Simulation summary

amorphous InGaZnO₄ generated with a cooling rate of 270 K/ps, O atom (bonded to 3 In and 1 Ga; 2.86 Å from the defect) at an O vacancy holding two H (charge 0; as two H on metals; the missing O was bonded to 2 In and 1 Ga; nearest metals Ga at 1.8 Å, In at 2.3 Å, Zn at 2.8 Å, In at 2.9 Å and Zn at 3.5 Å); HSE06 on r2SCAN geometries (remark: such values missed their lab check; a learned potential made the glass; includes a lasting rearrangement of the glass); C_Q(¹⁷O) -1.90 MHz